DFT results

PBEsol+D3 predicts that Rb2SBr4 (I4/mmm) has a hole effective mass (harmonic mean over directions) of 4.707 m_e. DFT (LDA) gives SbS2 (C2/m) (-3% biaxial strain in the (001) plane) a hole effective mass (harmonic mean over directions) of 0.398 m_e. rVV10 predicts that C3H3IO2 (Cmce) (at a pressure of 0.5 GPa) has a hole effective mass (harmonic mean over directions) of 2.714 m_e. DFT (PBEsol) predicts that Sc2GeO5 (C2/c) (uniaxially strained by +1% along [010]) (remark: doubtful) has a hole effective mass (harmonic mean over directions) of 2.688 m_e.